Computed values

According to hybrid DFT (HSE06), monoclinic Ag3 In2 (space group C2/m, No. 12) has a density of states N(E) averaged over approximately E_F ± 0.2 eV of 0.239 states/eV per atom.

According to DFT (LDA), full-Heusler MnFe2Si (+2% biaxial strain in the (001) plane) has a density of states N(E) averaged over approximately E_F ± 0.2 eV of 0.862 states/eV per atom, an average v_F of 1.464 10⁵ m/s, a spin polarisation of the electronic states near the Fermi level of 92.65 %, a largest atomic spin magnetic moment of 2.278 Bohr magnetons, a magnetocrystalline anisotropy energy E_MCA (positive favors an easy axis) of -0.015 meV/atom and a magnetocrystalline anisotropy energy density (positive for an easy axis) of -0.227 MJ/m³.

According to hybrid DFT (HSE06), rhombohedral C1 Cr2 Sn1 (space group R3m, No. 160) has a density of states N(E) averaged over approximately E_F ± 0.2 eV of 0.239 states/eV per atom, a spin polarisation of the electronic states near the Fermi level of 24.39 % and a largest atomic spin magnetic moment of 3.105 Bohr magnetons.

At the DFT-PBEsol level, tetragonal Rh1 Ti2 (space group I4/mmm, No. 139) (+3% uniaxial strain along [001], other dimensions held) shows a density of states N(E) averaged over approximately E_F ± 0.2 eV of 0.477 states/eV per atom, an average v_F of 4.097 10⁵ m/s, a strain energy per atom of 9.861 meV/atom and a uniaxial normal stress (compression negative) of 6.816 GPa.

According to DFT (r2SCAN), trigonal C3 Hf5 Ta1 V1 (space group P3m1, No. 156) (at 1.5 GPa) has a density of states N(E) averaged over approximately E_F ± 0.2 eV of 0.390 states/eV per atom, a spin polarisation of the electronic states near the Fermi level of 16.59 % and a largest atomic spin magnetic moment of 2.046 Bohr magnetons.

At the rev-vdW-DF2 level, hexagonal Mo1 Nb1 S4 (space group P-6m2, No. 187) shows a density of states N(E) averaged over approximately E_F ± 0.2 eV of 0.457 states/eV per atom.

According to r2SCAN+D3(BJ), tetragonal In1 Pd6 V1 (space group P4/mmm, No. 123) (at 10 GPa) has a density of states N(E) averaged over approximately E_F ± 0.2 eV of 0.567 states/eV per atom, a spin polarisation of the electronic states near the Fermi level of 41.57 % and a largest atomic spin magnetic moment of 1.307 Bohr magnetons.

At the optB88-vdW level, LaFeCuAl5 (space group Imm2) (+4.5% shear strain between [001] and [010]) shows a density of states N(E) averaged over approximately E_F ± 0.2 eV of 0.524 states/eV per atom, a strain energy per atom of 5.402 meV/atom and a shearing stress of 2.150 GPa.

According to DFT (r2SCAN), tetragonal Al1 Lu3 Ru2 (space group P4/mmm, No. 123) (-1.2% biaxial strain in the (001) plane) has a density of states N(E) averaged over approximately E_F ± 0.2 eV of 0.507 states/eV per atom, a strain energy per atom of 3.651 meV/atom and a mean in-plane stress (negative in compression) of -2.166 GPa.

According to OFR2, tetragonal B1 C1 Fe1 Hf1 (space group P4/nmm, No. 129) (remark: not the ground state) has a density of states N(E) averaged over approximately E_F ± 0.2 eV of 0.269 states/eV per atom, a spin polarisation of the electronic states near the Fermi level of -34.37 % and a largest atomic spin magnetic moment of 1.450 Bohr magnetons.

According to AM05, orthorhombic Ga3 Zn1 (space group Cmmm, No. 65) has a density of states N(E) averaged over approximately E_F ± 0.2 eV of 0.327 states/eV per atom and an average v_F of 12.84 10⁵ m/s.

At the DFT-PBEsol level, trigonal Al2 Ge1 La2 Pb3 (space group P3m1, No. 156) (-1.6% uniaxial strain along [11-20]) shows a density of states N(E) averaged over approximately E_F ± 0.2 eV of 0.545 states/eV per atom, a strain energy per atom of 0.719 meV/atom and a uniaxial normal stress (compression negative) of -0.570 GPa.